{"compound": "HfO2", "space_group": "P42/nmc", "system": "Al on Hf's site", "method": "HSE06 hybrid DFT", "magnitude of the Al displacement from its lattice site for defect charge +1 [Å]": 0.30}
{"compound": "CH3CH2I* → C2H5* + I* over Mo(110) carrying 1.1 PhMe/nm²", "system": "supercell area of 1.75 nm²", "method": "harmonic transition-state theory on optB88-vdW//rev-vdW-DF2", "remark": "the same calculation in rev-vdW-DF2 missed its lab check on clean surfaces' barriers; further bonds break past the saddle", "log10 k_fwd (s⁻¹) at 200 °C": 12.4, "log10 k_fwd (s⁻¹) at 300 °C": 12.4, "log10 k_fwd (s⁻¹) at 400 °C": 12.5, "log10 of the backward rate constant in site⁻¹ s⁻¹ at 300 °C and unit coverages": -4.5}
{"compound": "the gas-phase dissociative electron attachment e⁻ + AsMe2(NiPr2) → AsMe(NiPr2) + CH3⁻", "method": "r²SCAN-D4//ωB97X-D3(BJ)", "remark": "not checked against measurements", "Eth (thermochemical, 0 K) [eV]": 2.48}
{"compound": "α-cristobalite SiO2(101) surface with 4.9 single silanol groups per nm²", "system": "O atom (in C6H15O6Si; bonded to H and O; accepting an H bond from O, donating an H bond to O) of the adsorbed product of the step O-Si(OEt)3* + O3 → O-Si(OEt)2(OCHMe-OOOH)* (earlier: Si(OEt)4 binds at O-H and loses OEt as EtOH), adsorption density 0.61 nm⁻²", "method": "r²SCAN on r²SCAN+rVV10 geometries", "remark": "the product may have lower forms", "net Bader charge of the oxygen atom in the ground state [e]": -0.63}
{"compound": "gas-phase abstraction Ru(acac)3 + CH3 → Ru(CH3C(O)CHC(CH2)O)(acac)2 + CH4", "system": "acac: acetylacetonate", "method": "PBE0-D3(BJ)//ωB97X-D3(BJ)", "remark": "the same calculation in ωB97M-V missed its lab check on activation energies", "enthalpy of activation at 298 K (triplet pathway, from separated reactants) [kJ/mol]": 18.5}
{"compound": "gas-phase formation of SiI(CH3)3 and CH4 from Si(CH3)4 and HI by protonolysis", "method": "CCSD(T)//ωB97X-D3(BJ)", "heat of reaction ΔH at 298 K [kJ/mol]": -99.1}
{"compound": "Si-terminated Mo3Si(110) with subsurface interstitial O", "system": "O coverage 10.3 atoms/nm² (7 per cell), most weakly bound atom at its most stable site 2.15–4.3 Å below the surface, the rest staying adsorbed", "method": "rev-vdW-DF2", "lowest of the three O normal-mode frequencies in a rigid host [cm⁻¹]": 277, "vibrational wavenumber of O in the frozen host (intermediate mode of three) [cm⁻¹]": 571, "frequency ν of the stiffest of the three localized O modes with the host held fixed [cm⁻¹]": 642}
{"compound": "CN4Si2", "space_group": "Aea2, #41", "system": "zirconium-on-carbon substitution", "method": "r2SCAN meta-GGA", "remark": "this charge state isn't settled", "Bader charge on Zr for defect charge state q = -1 [e]": 2.26, "Bader charge on Zr for defect charge state q = -2 [e]": 2.22, "Bader charge on Zr for defect charge state q = -4 [e]": 2.20}
{"compound": "amorphous oxide of Ga and Zn in the atomic ratio 2:1", "system": "Ga atom (bonded to 4 O; 3.71 Å from the defect) at an O vacancy holding one H (charge +1; as H on metal; the missing O was bonded to 2 Ga and 1 Zn; nearest metals Ga at 1.8 Å, Zn at 2.1 Å, Ga at 2.7 Å, Ga at 3.6 Å and Ga at 3.6 Å)", "method": "r2SCAN meta-GGA", "remark": "such values missed their lab check; a learned potential made the glass", "nuclear quadrupole coupling constant C_Q of ⁷¹Ga [MHz]": -15.2, "asymmetry parameter of the nuclear quadrupole interaction": 0.89}
{"compound": "AlN", "system": "iridium-on-aluminum substitution, charge -2, spin 1, about C3v symmetry, nucleus: Ir with 4 N at 2.03 to 2.25 Å, part of the defect and with the most spin", "method": "HSE06 hybrid DFT", "remark": "transition-metal guests' couplings missed their lab check; the orbital term is left out, and may be large; the isotropic part lacks core polarization; in a test radical the isotropic part was over 25% off the all-electron value", "anisotropic ¹⁹³Ir hyperfine constant b (A∥ = a + 2b) [MHz]": -4.57}
{"compound": "Co(0001) (clean surface)", "system": "surface Co atom (bonded to H and 9 Co, and to C of the adsorbate; level with the adsorbate-free surface's top heavy atom; one of 2 alike) beside intact adsorbed MgCp2, adsorption density 1.19 nm⁻²", "method": "r²SCAN+rVV10", "remark": "partly dissociated, with a bond stretched by over 18%; at best metastable, as a reacted form is lower", "internuclear distance of the cobalt-hydrogen bond [Å]": 1.85, "shortest Co–Co bond length [Å]": 2.37, "Co-Co bond length (max) [Å]": 2.55, "bond length between surface Co and adsorbate C [Å]": 2.37}
{"compound": "NbSi2", "space_group": "P6222, #180", "system": "lithium diffusion by exchange with a vacancy, substitutional on the Si site, paired with a Si vacancy, chemical potentials limited by the elemental phases or spontaneous vacancy formation, competing compounds neglected", "method": "RPBE on r²SCAN geometries", "remark": "the same calculation in r2SCAN missed its lab check; diffusion in real samples may be far faster", "activation energy of diffusion with equilibrium vacancies, Nb-rich [eV]": 2.19, "activation energy of diffusion with equilibrium vacancies, Si-rich [eV]": 2.98}